Simulation summary

Within RPBE, the Mo-decorated Σ5 (210)[001] symmetric tilt grain boundary in bcc W (1.11 solutes per nm² of boundary) (remark: the same calculation in r2SCAN missed its lab check) is found to have a segregation energy from its most stable site in bulk W (negative if bound) (most stable site) of -0.20 eV.